- MnPd₉Ga₂ in P4/mmm, no. 123: r2SCAN formation energy -0.42 eV/atom
- La₂MnFeO₆ in C2/m, no. 12: r2SCAN+U formation energy -2.91 eV/atom